Simulation summary

Compound; Symmetry; Method; Shear modulus (Hill average) [GPa]; Young's modulus (Hill average) [GPa]; Elastic constant C11 [GPa]; Elastic constant C12 [GPa]; Elastic constant C13 [GPa]; Elastic constant C33 [GPa]
K2SnF6; P-3m1; CHGNet 0.3.0 (machine-learned potential); 5.74; 15.71; 35.92; 14.91; 12.30; 28.89